{"compound": "amorphous Si3N4 with surface concentrations [F] = 4.3 nm⁻² and [NH] = 4.3 nm⁻²", "system": "etch step (*N)2SiF2 + COF2(g) → (*N)SiF3 + *N(COF) (COF2 breaking the Si-N back bond; once the site has reacted with 1 HF), Si site, starting coordination 2 F (1.58, 1.58 Å) + 2 N (1.72, 1.74 Å), rupture of the 1.72 Å bond, lateral cell area 1.16 nm²", "method": "transition-state theory on RPBE//r2SCAN+rVV10", "remark": "r2SCAN+rVV10 missed its lab check on barriers; its edge-sharing tetrahedra may be unusually reactive; one patch of a glass that a learned potential made; one site of one small amorphous model; the surface is metastable, as it has a lower form", "log10 of the reaction rate per free site in s⁻¹ from the gas phase at 1 Torr and 25 °C": -25.0, "log10 of the reaction rate per free site in s⁻¹ from the gas phase at 1 Torr and 250 °C": -14.3, "log10 of the reaction rate per free site in s⁻¹ from the gas phase at 1 Torr and 600 °C": -8.4}
{"compound": "decomposition of adsorbed Mo(NH2)I3 to adsorbed MoI3 and NH2 over the Mo/N-terminated (001) surface of β-Mo2N", "method": "rev-vdW-DF2", "remark": "this method missed its lab check; the program warned about an electronic state; close to its periodic image, so may depend on the cell's size; further bonds break past the saddle", "activation energy from the adsorbed reactant [eV]": 1.22}
{"compound": "bare, flat (321) face of bcc molybdenum", "system": "primitive surface unit cell", "method": "LAK + Boltzmann transport", "remark": "the same calculation in r2SCAN missed its lab check", "1 − p, with p the Fuchs specularity parameter (0 for specular reflection)": 0.605, "resistivity increase due to surface scattering times film thickness, per surface, for thick films, averaged over the direction of current flow [μΩ cm nm]": 7.06, "one surface's contribution to (ρ − ρ0)d in a thick film with current along [1-1-1] [μΩ cm nm]": 4.68, "one surface's contribution to (ρ − ρ0)d in a thick film with current along [1-45] [μΩ cm nm]": 9.43, "1 - p, unrelaxed (0 for a specular surface)": 0.597, "surface-scattering contribution to the resistivity–thickness product per surface, thick-film limit, for fully diffuse scattering (p = 0) [μΩ cm nm]": 11.68}
{"compound": "decomposition of adsorbed Al(CH3)3Cl to adsorbed Al(CH3)2Cl and adsorbed CH3 on the Ru(0001) surface", "method": "rev-vdW-DF2", "remark": "this method missed its lab check; a bond is so stretched that an adsorbate may be little more than its pieces; the path may not begin at the reactant's pose; only an estimate, as no saddle converged; further bonds break past the saddle", "activation energy from the adsorbed reactant [eV]": 1.37}
{"compound": "α-cristobalite SiO2(101) with 4.9 single silanols per nm²", "system": "etch step (*O)2(*S)SiF + CH3F(g) → (*O)2SiF2 + *S(CH3) (CH3F breaking the Si-S back bond; S in place of one of the site's O neighbours), 1.63 nm² cell", "method": "HSE06-D3(BJ)//r2SCAN+rVV10", "remark": "not checked against measurements", "energy of adsorption before reaction (negative = favourable) [eV]": -0.37, "reaction energy from separated reactants to product at the most favorable site found [eV]": -0.54}
{"compound": "M-phase (P21/c) ZrO2 (010) film with 3 layers of metal ions and vacuum on both sides", "system": "adsorbate-free", "method": "one-shot HSE06 on r2SCAN+rVV10 orbitals and geometries", "remark": "not checked against measurements; it may have no barrier to the lower form; only metastable; the k-mesh can miss a band edge", "Eea relative to the bulk conduction-band edge (mean of both sides) [eV]": 3.58}
{"compound": "rock salt MgO", "system": "bismuth-on-magnesium substitution, net charge +1 e", "method": "r²SCAN", "onsite force constant Φii of the bismuth atom along any direction [eV/Å²]": 22.6}
{"compound": "amorphous InGaZnO4 (cooled at 270 K/ps)", "system": "O atom (neighbours Zn at 2.00 Å (which has 4 O), Ga at 2.01 Å (5 O), In at 2.06 Å (6 O), In at 2.26 Å (5 O)), defect-free, quenched sample 3, rearranged to a lower form, 1 eV broadening, energy scale calibrated to ZnO's measured peak", "method": "r2SCAN with half a core hole", "remark": "such values missed their lab check; a learned potential made the glass", "O K-edge absorption onset at a cross section of 0.25 Mb [eV]": 531.72, "O K-edge XAS centroid (528–548 eV) [eV]": 539.09, "energy of the 1st of 4 peaks in the oxygen K-edge X-ray absorption spectrum [eV]": 533.2, "position of the 2nd of 4 oxygen K-edge absorption peaks [eV]": 535.0, "oxygen K-edge NEXAFS peak position (3rd peak out of 4) [eV]": 540.8, "energy position of peak 4 of 4 in the O K-edge X-ray absorption near-edge structure [eV]": 545.1}
{"compound": "gas-phase dissociative electron attachment e⁻ + GeMeCl2 → GeCl2 + CH3⁻", "method": "ωB97M-V//ωB97X-D3(BJ)", "remark": "not checked against measurements", "0 K thermochemical limit for the reaction [eV]": 1.16}
{"compound": "4H-SiC", "space_group": "P6_3mc", "system": "complex formed by a titanium-on-silicon substitution and a carbon vacancy defect, 4H polytype, charge -1, spin 1/2, on the hexagonal site of C and the quasi-cubic site of Si, about Cs symmetry, nucleus: C with 4 Si at 1.88 to 1.90 Å, 6.33 Å from the atom with the most spin, mean of 2 alike", "method": "DD-PBE0 on HSE06 geometries", "isotropic ¹³C hyperfine coupling constant [MHz]": 6.51, "¹³C anisotropic hyperfine parameter b (A∥ = a + 2b) [MHz]": 0.87, "integrated spin magnetization in the atom's Voronoi volume [electrons]": 0.009}
{"compound": "amorphous InGaZnO_x (In/Ga/Zn molar ratio 1/1/4)", "system": "Zn atom (bonded to 3 O; 3.78 Å from the defect) at an O vacancy (charge +2; the missing O was bonded to 1 In, 1 Ga and 1 Zn; nearest metals In at 2.2 Å, Zn at 2.3 Å, Ga at 2.8 Å, Zn at 3.1 Å and Zn at 3.4 Å)", "method": "r²SCAN", "remark": "not checked against measurements; a learned potential made the glass; without the cell's charged background, about 0.2 eV higher per unit of positive charge; with the core hole its sign may differ", "Zn 1s XPS binding energy shift (initial-state approximation) referenced to the mean of all Zn sites in the defect-free film [eV]": 0.82, "initial-state Zn 1s core-level shift (CLS) from the same atom's binding energy in the pristine structure [eV]": -0.03}
{"compound": "three-coordinated Si defect (2 × Si, 1 × O neighbors) near the interface of Si(001) with HfO2", "system": "0.4 Å into the Si from interface 1, the upper (001) face of Si against HfO2, total charge 0, reaction: Si• + H2O → Si-OH + H", "method": "LC-ωPBE", "remark": "one path at one site in one model; the released atom ends up bonded, not free; an end point may not be fully relaxed; not checked against measurements", "final-state energy, EFS, with the bare neutral dangling bond and H2O in the gas phase as the energy zero [eV]": -0.27}